r2SCANh gives Ga7 In1 Nb8 O32 [Cm] a volume per atom of 12.6 Å3/atom.